Relaxed structures from a DFT study of the etch step (*N)SiF3 + FNO(g) → *N(NO) + SiF4(g) (FNO breaking the last Si-N back bond; once the site has reacted with 2 HF) on β-Si3N4(0001) with 6.0 NH2 and 6.0 NH per nm²

They can include metastable forms, forms that only their symmetry keeps from distorting, and reference structures, such as a clean host or a free molecule. Many lattices were held, and may come from another functional. Learned potentials proposed many of the starting structures, and made any amorphous part.

A slab (4 F, 45 H, 69 N, 1 O and 45 Si atoms), relaxed in r2SCAN+rVV10 with the first 60 atoms held:
164
Lattice="13.1581 0 0 -6.5791 11.3953 0 0 0 27.5" pbc="T T F"
H 10.91 0.98 6
H 6.86 1.36 6
H 1.97 1.46 6
H 4.33 4.77 6
H 0.28 5.16 6
H 8.55 5.26 6
H -2.25 8.57 6
H 6.86 8.96 6
H 1.97 9.06 6
H 4.55 1.87 6.36
H -0.66 2.73 6.36
H 9.27 3 6.36
H -2.03 5.66 6.36
H 5.92 6.52 6.36
H 2.69 6.8 6.36
H 4.55 9.46 6.36
H -0.66 10.32 6.36
H -3.89 10.6 6.36
N 8.77 0 7.2
Si 10.49 0.21 7.2
Si 7.73 1.38 7.2
Si 1.52 2.21 7.2
N -0.2 2.39 7.2
N 4.61 2.43 7.2
N 8.75 2.78 7.2
N 2.19 3.8 7.2
Si 3.91 4.01 7.2
Si 1.15 5.18 7.2
Si 8.1 6.01 7.2
N -1.97 6.22 7.2
N 6.38 6.19 7.2
N 2.17 6.58 7.2
N 8.768 7.6 7.2
Si -2.67 7.81 7.2
Si 7.73 8.98 7.2
Si 1.52 9.8 7.2
N -0.2 9.99 7.2
N 4.61 10.02 7.2
N -4.41 10.38 7.2
N 4.39 0 8.65
N 10.98 1.02 8.65
N 1.97 1.37 8.65
N 6.78 1.41 8.65
Si 5.06 1.59 8.65
Si -1.15 2.42 8.65
Si 9.25 3.59 8.65
N -2.19 3.8 8.65
N 4.41 4.82 8.65
N 0.2 5.2 8.65
N 8.55 5.17 8.65
Si -1.52 5.39 8.65
Si 5.43 6.22 8.65
Si 2.67 7.38 8.65
N 4.39 7.6 8.65
N -2.17 8.62 8.65
N 1.97 8.97 8.65
N 6.78 9 8.65
Si 5.06 9.19 8.65
Si -1.15 10.02 8.65
Si -3.91 11.18 8.65
N 8.769 0.008 10.131
Si 10.491 0.203 10.104
Si 7.737 1.398 10.102
Si 1.497 2.211 10.095
N -0.224 2.406 10.095
N 4.632 2.423 10.093
N 8.758 2.799 10.099
Si 3.919 3.998 10.11
Si 1.154 5.188 10.121
Si 8.091 6 10.104
N -1.948 6.213 10.098
N 6.363 6.185 10.094
N 2.181 6.586 10.094
N 8.774 7.587 10.129
Si -2.664 7.796 10.102
Si 7.74 8.976 10.103
Si 1.51 9.811 10.101
N -0.213 9.986 10.091
N 4.619 10.016 10.094
N -4.381 10.359 10.086
N 2.199 3.803 10.19
N 2.003 1.319 11.44
Si 5.069 1.559 11.535
Si 2.672 7.416 11.538
Si -3.893 11.165 11.544
N 10.992 0.998 11.558
N 6.789 1.429 11.556
Si -1.166 2.41 11.563
Si 9.246 3.602 11.566
N 4.428 4.809 11.587
N 0.224 5.206 11.591
N 8.529 5.175 11.563
Si -1.507 5.385 11.565
Si 5.428 6.242 11.55
N 4.39 7.612 11.627
N -2.173 8.602 11.551
N 1.96 8.982 11.552
N 6.805 9.029 11.561
Si 5.086 9.2 11.556
Si -1.149 9.988 11.553
N -2.176 11.371 11.647
N -2.192 3.801 11.655
H 2.075 1.901 12.264
N -0.174 2.427 12.936
N 4.483 2.412 12.903
N 8.747 2.72 12.944
N -2.04 6.265 12.923
N 6.433 6.264 12.931
N 2.184 6.517 12.9
N -0.152 9.99 12.93
N 4.575 10.054 12.943
Si 10.478 0.226 13.026
Si 7.723 1.35 13.016
Si 3.986 4.025 13.04
Si 8.137 6.04 13.016
Si -2.683 7.843 13.022
Si 7.727 9.005 13.041
Si 1.538 9.801 13.028
N -4.424 10.386 12.968
Si 1.074 5.245 13.104
H 0.34 1.602 13.21
N -4.386 7.633 13.17
N 2.195 11.39 13.169
N 2.275 3.959 13.534
H 4.044 1.796 13.58
H 9.508 2.663 13.624
H -2.409 5.639 13.638
H 6.122 6.994 13.581
H 4.208 9.408 13.644
H -0.505 10.644 13.629
H -0.443 2.991 13.729
H 2.791 6.719 13.688
H -3.706 10.375 13.691
H 5.735 4.995 14.147
N 6.703 1.252 14.403
N 8.658 5.196 14.423
N -2.233 8.726 14.431
N 6.74 8.89 14.441
N 2.056 8.989 14.444
N 10.863 1.112 14.458
H 5.974 1.937 14.523
N 2.288 3.043 14.54
H 8.39 4.225 14.509
N 4.827 4.652 14.511
N 0.102 5.304 14.485
H -0.578 6.033 14.616
H -1.254 8.908 14.598
H 6.071 9.619 14.639
H 11.817 1.329 14.702
H 1.676 8.093 14.71
F 4.288 7.067 14.819
H 5.026 3.809 15.051
O 1.289 2.903 15.223
H 10.351 0.806 15.277
H 7.159 1.032 15.278
H 0.386 4.815 15.32
H 8.508 5.687 15.296
H -2.711 8.451 15.28
H 7.209 8.586 15.283
H 2.263 9.55 15.258
Si 4.403 5.972 15.991
F 3.139 5.05 16.317
F 5.862 5.564 16.523
F 4.115 7.04 17.17

A slab (4 F, 45 H, 69 N, 1 O and 45 Si atoms), relaxed in r2SCAN+rVV10 with the first 60 atoms held:
164
Lattice="13.1581 0 0 -6.5791 11.3953 0 0 0 27.5" pbc="T T F"
H 10.91 0.98 6
H 6.86 1.36 6
H 1.97 1.46 6
H 4.33 4.77 6
H 0.28 5.16 6
H 8.55 5.26 6
H -2.25 8.57 6
H 6.86 8.96 6
H 1.97 9.06 6
H 4.55 1.87 6.36
H -0.66 2.73 6.36
H 9.27 3 6.36
H -2.03 5.66 6.36
H 5.92 6.52 6.36
H 2.69 6.8 6.36
H 4.55 9.46 6.36
H -0.66 10.32 6.36
H -3.89 10.6 6.36
N 8.77 0 7.2
Si 10.49 0.21 7.2
Si 7.73 1.38 7.2
Si 1.52 2.21 7.2
N -0.2 2.39 7.2
N 4.61 2.43 7.2
N 8.75 2.78 7.2
N 2.19 3.8 7.2
Si 3.91 4.01 7.2
Si 1.15 5.18 7.2
Si 8.1 6.01 7.2
N -1.97 6.22 7.2
N 6.38 6.19 7.2
N 2.17 6.58 7.2
N 8.768 7.6 7.2
Si -2.67 7.81 7.2
Si 7.73 8.98 7.2
Si 1.52 9.8 7.2
N -0.2 9.99 7.2
N 4.61 10.02 7.2
N -4.41 10.38 7.2
N 4.39 0 8.65
N 10.98 1.02 8.65
N 1.97 1.37 8.65
N 6.78 1.41 8.65
Si 5.06 1.59 8.65
Si -1.15 2.42 8.65
Si 9.25 3.59 8.65
N -2.19 3.8 8.65
N 4.41 4.82 8.65
N 0.2 5.2 8.65
N 8.55 5.17 8.65
Si -1.52 5.39 8.65
Si 5.43 6.22 8.65
Si 2.67 7.38 8.65
N 4.39 7.6 8.65
N -2.17 8.62 8.65
N 1.97 8.97 8.65
N 6.78 9 8.65
Si 5.06 9.19 8.65
Si -1.15 10.02 8.65
Si -3.91 11.18 8.65
N 8.769 0.004 10.132
Si 10.49 0.203 10.103
Si 7.738 1.396 10.103
Si 1.498 2.211 10.096
N -0.224 2.402 10.095
N 4.632 2.421 10.092
N 8.759 2.799 10.099
Si 3.919 3.998 10.112
Si 1.157 5.188 10.117
Si 8.088 6.002 10.104
N -1.951 6.215 10.095
N 6.362 6.189 10.094
N 2.182 6.587 10.096
N 8.773 7.589 10.131
Si -2.664 7.798 10.102
Si 7.739 8.979 10.102
Si 1.51 9.808 10.101
N -0.213 9.983 10.093
N 4.617 10.014 10.094
N -4.382 10.362 10.087
N 2.198 3.802 10.186
N 2.009 1.323 11.443
Si 5.07 1.566 11.539
Si 2.675 7.405 11.548
Si -3.889 11.167 11.544
N 10.986 1.003 11.556
N 6.791 1.425 11.557
Si -1.166 2.412 11.562
Si 9.246 3.606 11.564
N 4.42 4.811 11.577
N 0.222 5.214 11.581
N 8.528 5.178 11.561
Si -1.509 5.388 11.56
Si 5.427 6.231 11.555
N 4.39 7.609 11.645
N -2.172 8.605 11.552
N 1.959 8.974 11.555
N 6.802 9.032 11.558
Si 5.083 9.199 11.557
Si -1.147 9.99 11.557
N -2.192 3.803 11.652
N -2.172 11.373 11.651
H 2.167 1.924 12.243
N -0.183 2.423 12.938
N 4.494 2.427 12.897
N 8.749 2.726 12.943
N -2.047 6.268 12.914
N 6.431 6.257 12.93
N 2.187 6.504 12.917
N -0.147 9.994 12.941
N 4.567 10.062 12.938
Si 10.474 0.235 13.025
Si 7.72 1.362 13.018
Si 8.126 6.037 13.016
Si -2.69 7.843 13.019
Si 7.725 9.002 13.033
Si 1.546 9.802 13.02
N -4.422 10.38 12.962
Si 4.014 4.047 13.059
Si 1.067 5.227 13.092
N 8.767 -0.001 13.181
H 0.397 1.635 13.181
N -4.391 7.63 13.178
N 2.263 3.935 13.516
H 4.139 1.817 13.626
H 9.507 2.674 13.627
H -2.412 5.636 13.626
H 6.097 6.948 13.606
H 4.202 9.424 13.645
H -0.499 10.664 13.625
H -0.424 3 13.73
H 2.872 6.561 13.665
H -3.706 10.373 13.688
N 6.701 1.298 14.414
N 8.668 5.2 14.423
N 0.058 5.268 14.45
N -2.234 8.723 14.431
N 6.725 8.909 14.427
N 2.094 8.964 14.436
N 10.864 1.116 14.459
N 4.608 4.814 14.495
H 5.594 5.049 14.465
H 6.059 2.065 14.558
N 2.286 3.076 14.551
H 8.38 4.24 14.551
H -0.589 6.027 14.587
H 1.687 8.055 14.615
H -1.254 8.913 14.587
H 6.085 9.667 14.615
H 11.82 1.353 14.676
H 10.377 0.789 15.284
H 7.184 1.07 15.274
O 1.287 2.955 15.256
H 4.407 4.223 15.297
H 0.331 4.765 15.279
H 8.626 5.726 15.286
H -2.704 8.447 15.282
H 7.188 8.604 15.272
H 2.049 9.537 15.27
F 2.463 6.3 16.117
F 4.82 7.41 16.093
Si 3.776 6.592 16.912
F 4.406 5.262 17.446
F 3.374 7.461 18.154

A slab (4 F, 45 H, 69 N, 1 O and 45 Si atoms), relaxed in r2SCAN+rVV10 with the first 60 atoms held:
164
Lattice="13.1581 0 0 -6.5791 11.3953 0 0 0 27.5" pbc="T T F"
H 10.91 0.98 6
H 6.86 1.36 6
H 1.97 1.46 6
H 4.33 4.77 6
H 0.28 5.16 6
H 8.55 5.26 6
H -2.25 8.57 6
H 6.86 8.96 6
H 1.97 9.06 6
H 4.55 1.87 6.36
H -0.66 2.73 6.36
H 9.27 3 6.36
H -2.03 5.66 6.36
H 5.92 6.52 6.36
H 2.69 6.8 6.36
H 4.55 9.46 6.36
H -0.66 10.32 6.36
H -3.89 10.6 6.36
N 8.77 0 7.2
Si 10.49 0.21 7.2
Si 7.73 1.38 7.2
Si 1.52 2.21 7.2
N -0.2 2.39 7.2
N 4.61 2.43 7.2
N 8.75 2.78 7.2
N 2.19 3.8 7.2
Si 3.91 4.01 7.2
Si 1.15 5.18 7.2
Si 8.1 6.01 7.2
N -1.97 6.22 7.2
N 6.38 6.19 7.2
N 2.17 6.58 7.2
N 8.768 7.6 7.2
Si -2.67 7.81 7.2
Si 7.73 8.98 7.2
Si 1.52 9.8 7.2
N -0.2 9.99 7.2
N 4.61 10.02 7.2
N -4.41 10.38 7.2
N 4.39 0 8.65
N 10.98 1.02 8.65
N 1.97 1.37 8.65
N 6.78 1.41 8.65
Si 5.06 1.59 8.65
Si -1.15 2.42 8.65
Si 9.25 3.59 8.65
N -2.19 3.8 8.65
N 4.41 4.82 8.65
N 0.2 5.2 8.65
N 8.55 5.17 8.65
Si -1.52 5.39 8.65
Si 5.43 6.22 8.65
Si 2.67 7.38 8.65
N 4.39 7.6 8.65
N -2.17 8.62 8.65
N 1.97 8.97 8.65
N 6.78 9 8.65
Si 5.06 9.19 8.65
Si -1.15 10.02 8.65
Si -3.91 11.18 8.65
N 8.769 0.006 10.12
Si 10.489 0.201 10.104
Si 7.737 1.395 10.101
Si 1.506 2.21 10.098
N -0.218 2.397 10.099
N 4.63 2.415 10.097
N 8.76 2.796 10.096
Si 3.927 3.998 10.121
Si 1.167 5.185 10.091
Si 8.085 6.004 10.101
N -1.95 6.213 10.1
N 6.358 6.181 10.096
N 2.18 6.593 10.1
N -4.383 7.592 10.126
Si -2.663 7.797 10.103
Si 7.74 8.98 10.101
Si 1.509 9.814 10.097
N -0.213 9.987 10.092
N 4.621 10.012 10.099
N -4.389 10.372 10.094
N 2.202 3.8 10.169
N 2.006 1.339 11.47
N 0.225 5.191 11.543
N 8.553 5.18 11.548
N 1.963 8.993 11.55
N 10.97 1.008 11.555
N 6.792 1.425 11.554
Si 5.071 1.57 11.553
Si -1.166 2.402 11.557
Si 9.25 3.602 11.555
N 4.404 4.798 11.592
Si -1.501 5.381 11.559
Si 5.417 6.21 11.562
Si 2.666 7.425 11.554
N -2.155 8.594 11.556
N 6.808 9.02 11.558
Si 5.088 9.192 11.564
Si -1.143 9.992 11.558
Si -3.894 11.175 11.553
N -2.19 3.799 11.657
N 4.386 7.602 11.656
N -2.176 11.371 11.658
H 2.258 1.971 12.229
N 4.511 2.422 12.92
N 8.744 2.733 12.939
N 6.463 6.257 12.902
N 2.123 6.583 12.948
N -0.145 9.993 12.944
N 4.599 10.073 12.942
Si 10.472 0.228 13.029
Si 7.716 1.367 13.016
H 0.474 1.689 13.047
N -0.204 2.44 12.97
Si 1.179 5.166 12.962
Si 8.145 6.025 13.001
N -1.971 6.249 12.957
Si -2.646 7.823 13.026
Si 7.735 8.959 13.028
Si 1.551 9.81 13.025
N -4.409 10.353 12.974
Si 3.979 4.033 13.104
N 8.764 0.01 13.158
N -4.349 7.608 13.164
N 2.281 3.952 13.485
H 9.489 2.72 13.634
H -2.427 5.634 13.633
H 2.896 6.516 13.614
H 6.106 6.905 13.606
H -3.626 10.258 13.624
H -0.495 10.667 13.626
H 4.198 1.808 13.665
H 4.264 9.445 13.671
H -0.808 2.405 13.786
N 6.716 1.298 14.422
H -0.623 4.52 14.412
N 4.619 4.903 14.436
N 8.695 5.191 14.414
N -2.229 8.737 14.432
N 6.742 8.824 14.428
N 2.134 9.018 14.437
N 10.884 1.085 14.479
N 0.278 4.979 14.495
H 5.609 5.091 14.462
H 6.082 2.064 14.61
H 8.358 4.248 14.554
H -1.251 8.935 14.592
H 1.854 8.074 14.652
H 6.194 9.629 14.702
H 11.776 0.87 14.92
H 0.143 5.83 15.031
Si 1.738 3.711 15.117
H 10.167 0.983 15.188
H 7.239 8.476 15.239
H 7.18 0.995 15.268
H 8.633 5.73 15.268
H -2.685 8.423 15.28
H 2.218 9.588 15.267
N 1.529 0.313 15.361
H 4.245 4.703 15.354
F 2.929 2.639 15.533
F 0.566 2.769 15.692
F 6.599 11.333 15.912
O -4.294 11.239 16.041
F 2.162 4.822 16.208

A slab (4 F, 45 H, 69 N, 1 O and 45 Si atoms), relaxed in r2SCAN+rVV10 with the first 60 atoms held:
164
Lattice="13.1581 0 0 -6.5791 11.3953 0 0 0 27.5" pbc="T T F"
H 10.91 0.98 6
H 6.86 1.36 6
H 1.97 1.46 6
H 4.33 4.77 6
H 0.28 5.16 6
H 8.55 5.26 6
H -2.25 8.57 6
H 6.86 8.96 6
H 1.97 9.06 6
H 4.55 1.87 6.36
H -0.66 2.73 6.36
H 9.27 3 6.36
H -2.03 5.66 6.36
H 5.92 6.52 6.36
H 2.69 6.8 6.36
H 4.55 9.46 6.36
H -0.66 10.32 6.36
H -3.89 10.6 6.36
N 8.77 0 7.2
Si 10.49 0.21 7.2
Si 7.73 1.38 7.2
Si 1.52 2.21 7.2
N -0.2 2.39 7.2
N 4.61 2.43 7.2
N 8.75 2.78 7.2
N 2.19 3.8 7.2
Si 3.91 4.01 7.2
Si 1.15 5.18 7.2
Si 8.1 6.01 7.2
N -1.97 6.22 7.2
N 6.38 6.19 7.2
N 2.17 6.58 7.2
N 8.768 7.6 7.2
Si -2.67 7.81 7.2
Si 7.73 8.98 7.2
Si 1.52 9.8 7.2
N -0.2 9.99 7.2
N 4.61 10.02 7.2
N -4.41 10.38 7.2
N 4.39 0 8.65
N 10.98 1.02 8.65
N 1.97 1.37 8.65
N 6.78 1.41 8.65
Si 5.06 1.59 8.65
Si -1.15 2.42 8.65
Si 9.25 3.59 8.65
N -2.19 3.8 8.65
N 4.41 4.82 8.65
N 0.2 5.2 8.65
N 8.55 5.17 8.65
Si -1.52 5.39 8.65
Si 5.43 6.22 8.65
Si 2.67 7.38 8.65
N 4.39 7.6 8.65
N -2.17 8.62 8.65
N 1.97 8.97 8.65
N 6.78 9 8.65
Si 5.06 9.19 8.65
Si -1.15 10.02 8.65
Si -3.91 11.18 8.65
N 8.766 0.005 10.127
Si 10.486 0.203 10.103
Si 7.735 1.397 10.103
Si 1.504 2.212 10.092
N -0.221 2.4 10.099
N 4.629 2.422 10.095
N 8.763 2.795 10.099
Si 3.915 4.001 10.112
Si 1.158 5.186 10.12
Si 8.087 6 10.103
N -1.94 6.213 10.103
N 6.36 6.178 10.094
N 2.178 6.591 10.094
N -4.381 7.587 10.129
Si -2.659 7.795 10.104
Si 7.743 8.977 10.099
Si 1.506 9.81 10.1
N -0.217 9.989 10.096
N 4.619 10.018 10.093
N -4.383 10.366 10.089
N 2.196 3.8 10.169
N 1.999 1.33 11.45
Si 2.68 7.414 11.54
N 10.971 1.004 11.561
N 6.789 1.431 11.559
Si 5.066 1.587 11.552
Si -1.165 2.403 11.555
Si 9.256 3.603 11.559
N 4.392 4.81 11.579
N 0.241 5.199 11.599
N 8.541 5.173 11.555
Si -1.487 5.385 11.569
Si 5.417 6.217 11.552
N 4.395 7.609 11.631
N -2.17 8.607 11.554
N 1.96 8.982 11.551
N 6.804 9.02 11.551
Si 5.088 9.193 11.55
Si -1.153 10.001 11.56
Si -3.897 11.172 11.55
N -2.181 3.799 11.664
N -2.178 11.388 11.668
H 2.189 1.948 12.23
N 4.509 2.466 12.918
N 8.754 2.725 12.941
N -2.044 6.263 12.921
N 6.446 6.253 12.906
N 2.208 6.537 12.914
N -0.151 9.995 12.943
N 4.584 10.059 12.934
N -4.43 10.35 12.949
Si 10.466 0.215 13.026
Si 7.719 1.364 13.017
N -0.196 2.361 12.98
Si 8.132 6.025 13.007
Si -2.687 7.843 13.018
Si 7.719 8.976 13.027
Si 1.543 9.795 13.024
H 0.284 1.466 13.063
Si 3.954 4.079 13.085
Si 1.137 5.232 13.103
N 8.759 -0.001 13.176
N -4.384 7.615 13.183
N 2.236 3.92 13.53
H 9.489 2.722 13.645
H -2.429 5.637 13.628
H 2.93 6.563 13.632
H 6.099 6.923 13.594
H 4.231 9.422 13.647
H -0.507 10.654 13.634
H 4.292 1.82 13.67
H -3.732 10.381 13.689
H -0.83 2.46 13.768
N 6.715 1.321 14.427
N 4.555 4.949 14.433
N 8.668 5.188 14.423
H -0.454 6.269 14.379
N -2.23 8.719 14.438
N 6.719 8.867 14.43
N 2.103 8.973 14.433
N 10.888 1.044 14.497
F 2.126 1.357 14.501
H 5.539 5.161 14.481
N 0.223 5.527 14.524
H 6.143 2.132 14.624
H 8.332 4.245 14.567
H 1.765 8.04 14.627
H -1.246 8.901 14.583
H 6.131 9.654 14.664
Si 1.908 2.902 14.817
H 11.805 0.893 14.904
H -0.252 4.764 14.987
H 10.202 0.879 15.224
H 7.184 1.007 15.267
H 4.15 4.741 15.333
H 8.618 5.731 15.276
H -2.668 8.381 15.286
H 7.216 8.555 15.254
H 2.128 9.534 15.274
F 0.526 2.968 15.588
F 2.958 3.106 16.005
O -4.486 10.502 16.524
F 6.585 11.296 16.458
N 1.554 0.073 16.733

A slab (4 F, 45 H, 69 N, 1 O and 45 Si atoms), relaxed in r2SCAN+rVV10 with the first 60 atoms held:
164
Lattice="13.1581 0 0 -6.5791 11.3953 0 0 0 27.5" pbc="T T F"
H 10.91 0.98 6
H 6.86 1.36 6
H 1.97 1.46 6
H 4.33 4.77 6
H 0.28 5.16 6
H 8.55 5.26 6
H -2.25 8.57 6
H 6.86 8.96 6
H 1.97 9.06 6
H 4.55 1.87 6.36
H -0.66 2.73 6.36
H 9.27 3 6.36
H -2.03 5.66 6.36
H 5.92 6.52 6.36
H 2.69 6.8 6.36
H 4.55 9.46 6.36
H -0.66 10.32 6.36
H -3.89 10.6 6.36
N 8.77 0 7.2
Si 10.49 0.21 7.2
Si 7.73 1.38 7.2
Si 1.52 2.21 7.2
N -0.2 2.39 7.2
N 4.61 2.43 7.2
N 8.75 2.78 7.2
N 2.19 3.8 7.2
Si 3.91 4.01 7.2
Si 1.15 5.18 7.2
Si 8.1 6.01 7.2
N -1.97 6.22 7.2
N 6.38 6.19 7.2
N 2.17 6.58 7.2
N 8.768 7.6 7.2
Si -2.67 7.81 7.2
Si 7.73 8.98 7.2
Si 1.52 9.8 7.2
N -0.2 9.99 7.2
N 4.61 10.02 7.2
N -4.41 10.38 7.2
N 4.39 0 8.65
N 10.98 1.02 8.65
N 1.97 1.37 8.65
N 6.78 1.41 8.65
Si 5.06 1.59 8.65
Si -1.15 2.42 8.65
Si 9.25 3.59 8.65
N -2.19 3.8 8.65
N 4.41 4.82 8.65
N 0.2 5.2 8.65
N 8.55 5.17 8.65
Si -1.52 5.39 8.65
Si 5.43 6.22 8.65
Si 2.67 7.38 8.65
N 4.39 7.6 8.65
N -2.17 8.62 8.65
N 1.97 8.97 8.65
N 6.78 9 8.65
Si 5.06 9.19 8.65
Si -1.15 10.02 8.65
Si -3.91 11.18 8.65
N 8.77 0.012 10.126
Si 10.49 0.203 10.106
Si 7.735 1.401 10.105
Si 1.51 2.207 10.089
N -0.215 2.405 10.086
N 4.637 2.42 10.096
N 8.763 2.8 10.099
Si 3.928 3.997 10.119
Si 1.168 5.181 10.094
Si 8.085 6.001 10.105
N -1.943 6.217 10.101
N 6.355 6.177 10.1
N 2.174 6.595 10.108
N 8.773 7.588 10.129
Si -2.664 7.8 10.104
Si 7.737 8.976 10.103
Si 1.511 9.819 10.097
N -0.211 9.984 10.091
N 4.62 10.013 10.099
N -4.383 10.36 10.086
N 2.203 3.799 10.169
N 2.051 1.331 11.432
Si -1.161 2.396 11.548
Si -3.88 11.161 11.541
N 10.979 1.009 11.559
N 6.79 1.429 11.559
Si 5.069 1.568 11.552
Si 9.255 3.6 11.565
N 4.389 4.803 11.594
N 0.228 5.169 11.56
N 8.559 5.182 11.554
Si -1.506 5.386 11.561
Si 5.414 6.212 11.566
Si 2.666 7.436 11.556
N -2.158 8.596 11.555
N 1.964 8.999 11.551
N 6.804 9.027 11.562
Si 5.083 9.2 11.57
Si -1.138 9.988 11.56
N -2.176 3.799 11.657
N 4.385 7.605 11.662
N -2.165 11.367 11.655
H 2.32 1.932 12.204
N -0.175 2.251 12.942
N 4.479 2.419 12.914
N 8.746 2.735 12.944
H 0.689 2.781 12.898
N 6.461 6.257 12.908
N -0.144 9.986 12.947
N 4.577 10.079 12.947
Si 10.466 0.252 13.039
H 0.147 1.289 13.041
Si 7.715 1.372 13.024
Si 1.166 5.223 12.987
Si 8.149 6.031 13.008
N -1.97 6.261 12.954
N 2.119 6.617 12.97
Si -2.653 7.835 13.031
Si 7.738 8.98 13.03
Si 1.551 9.814 13.03
N -4.419 10.37 12.96
Si 3.95 4.03 13.096
N 8.763 0.011 13.17
N -4.357 7.62 13.172
N 2.233 3.955 13.482
H 9.505 2.65 13.628
H -2.409 5.646 13.643
H 2.889 6.551 13.64
H 6.114 6.92 13.603
H -0.498 10.657 13.63
H 4.184 1.803 13.665
H 4.194 9.446 13.65
H -3.679 10.343 13.663
H -0.599 4.315 14.298
N 10.859 1.188 14.427
N 6.7 1.3 14.418
N 4.576 4.915 14.424
H 5.564 5.126 14.413
N 8.709 5.199 14.413
N -2.228 8.736 14.439
N 6.741 8.872 14.43
N 2.138 9.03 14.448
H 11.781 1.599 14.515
H 8.42 4.238 14.537
N 0.214 4.909 14.47
H 6.067 2.069 14.594
H -1.25 8.927 14.608
H 6.069 9.596 14.639
H 1.829 8.101 14.688
H -0.09 5.703 15.024
Si 1.72 3.724 15.143
H 10.568 0.785 15.31
H 7.182 1.038 15.269
H 4.256 4.663 15.349
H 8.639 5.721 15.277
H -2.702 8.446 15.284
H 7.187 8.542 15.276
H 2.203 9.622 15.265
F 2.945 2.7 15.547
N 0.839 0.069 15.614
F 0.585 2.741 15.719
O 1.823 0.023 16.156
F 2.102 4.872 16.203
F 6.234 11.007 16.598

A slab (4 F, 45 H, 69 N, 1 O and 45 Si atoms), relaxed in r2SCAN+rVV10 with the first 60 atoms held:
164
Lattice="13.1581 0 0 -6.5791 11.3953 0 0 0 27.5" pbc="T T F"
H 10.91 0.98 6
H 6.86 1.36 6
H 1.97 1.46 6
H 4.33 4.77 6
H 0.28 5.16 6
H 8.55 5.26 6
H -2.25 8.57 6
H 6.86 8.96 6
H 1.97 9.06 6
H 4.55 1.87 6.36
H -0.66 2.73 6.36
H 9.27 3 6.36
H -2.03 5.66 6.36
H 5.92 6.52 6.36
H 2.69 6.8 6.36
H 4.55 9.46 6.36
H -0.66 10.32 6.36
H -3.89 10.6 6.36
N 8.77 0 7.2
Si 10.49 0.21 7.2
Si 7.73 1.38 7.2
Si 1.52 2.21 7.2
N -0.2 2.39 7.2
N 4.61 2.43 7.2
N 8.75 2.78 7.2
N 2.19 3.8 7.2
Si 3.91 4.01 7.2
Si 1.15 5.18 7.2
Si 8.1 6.01 7.2
N -1.97 6.22 7.2
N 6.38 6.19 7.2
N 2.17 6.58 7.2
N 8.768 7.6 7.2
Si -2.67 7.81 7.2
Si 7.73 8.98 7.2
Si 1.52 9.8 7.2
N -0.2 9.99 7.2
N 4.61 10.02 7.2
N -4.41 10.38 7.2
N 4.39 0 8.65
N 10.98 1.02 8.65
N 1.97 1.37 8.65
N 6.78 1.41 8.65
Si 5.06 1.59 8.65
Si -1.15 2.42 8.65
Si 9.25 3.59 8.65
N -2.19 3.8 8.65
N 4.41 4.82 8.65
N 0.2 5.2 8.65
N 8.55 5.17 8.65
Si -1.52 5.39 8.65
Si 5.43 6.22 8.65
Si 2.67 7.38 8.65
N 4.39 7.6 8.65
N -2.17 8.62 8.65
N 1.97 8.97 8.65
N 6.78 9 8.65
Si 5.06 9.19 8.65
Si -1.15 10.02 8.65
Si -3.91 11.18 8.65
N 8.77 0.003 10.12
Si 10.488 0.197 10.101
Si 7.739 1.394 10.102
Si 1.508 2.212 10.096
N -0.218 2.397 10.094
N 4.634 2.417 10.096
N 8.761 2.797 10.095
Si 3.927 3.997 10.118
Si 1.166 5.185 10.093
Si 8.084 6.006 10.101
N -1.948 6.216 10.1
N 6.357 6.183 10.098
N 2.176 6.594 10.101
N -4.384 7.594 10.129
Si -2.664 7.799 10.103
Si 7.737 8.982 10.104
Si 1.509 9.811 10.1
N -0.214 9.984 10.095
N 4.62 10.01 10.098
N -4.391 10.374 10.095
N 2.202 3.802 10.165
N 2.013 1.346 11.465
Si -1.171 2.403 11.543
N 10.973 1.003 11.554
N 6.801 1.422 11.554
Si 5.083 1.572 11.551
Si 9.248 3.606 11.553
N 4.402 4.8 11.588
N 0.225 5.189 11.551
N 8.552 5.186 11.552
Si -1.5 5.383 11.559
Si 5.415 6.209 11.563
Si 2.66 7.418 11.558
N -2.161 8.598 11.558
N 1.96 8.989 11.555
N 6.803 9.021 11.564
Si 5.081 9.187 11.563
Si -1.146 9.996 11.56
Si -3.891 11.18 11.552
N -2.19 3.801 11.655
N 4.38 7.598 11.657
N -2.173 11.376 11.656
H 2.26 1.978 12.225
N -0.199 2.434 12.945
N 4.537 2.428 12.914
N 8.747 2.737 12.932
N 6.455 6.254 12.91
N -0.151 9.987 12.945
N 4.573 10.058 12.944
Si 10.464 0.223 13.022
Si 7.717 1.375 13.028
H 0.448 1.657 13.032
Si 1.181 5.144 12.972
Si 8.139 6.03 13.007
N -1.979 6.25 12.956
N 2.129 6.561 12.953
Si -2.656 7.825 13.021
Si 7.735 8.977 13.032
Si 1.543 9.809 13.028
N -4.421 10.365 12.961
Si 3.982 4.026 13.093
N 8.759 0.009 13.165
N -4.358 7.617 13.178
N 2.283 3.916 13.455
H 9.476 2.736 13.643
H -2.44 5.636 13.63
H 2.907 6.492 13.611
H 6.101 6.902 13.615
H 4.162 9.431 13.639
H 4.245 1.819 13.671
H -3.708 10.377 13.686
H -0.529 10.588 13.673
H -0.791 2.461 13.765
N 6.768 1.382 14.45
H -0.648 4.549 14.436
N 4.584 4.9 14.441
N 8.692 5.193 14.419
N 6.733 8.87 14.433
N 2.128 9.005 14.439
N 10.89 1.076 14.476
N 0.294 4.914 14.513
H 5.572 5.092 14.499
N -2.202 8.686 14.465
H 8.354 4.249 14.558
H 1.828 8.051 14.577
H -1.215 8.825 14.646
H 6.058 9.609 14.576
H 6.152 2.146 14.683
H 11.824 0.987 14.856
Si 1.723 3.529 15.051
H 0.252 5.737 15.108
H 6.986 0.782 15.23
H 10.221 0.915 15.219
H 4.172 4.718 15.346
H 8.614 5.733 15.272
H -2.655 8.318 15.294
H 7.228 8.664 15.291
H 1.98 9.543 15.286
F 2.877 2.391 15.371
N -1.989 11.056 15.542
F 0.523 2.588 15.574
F -0.537 10.433 16.115
F 2.164 4.534 16.235
O -2.682 11.219 16.41
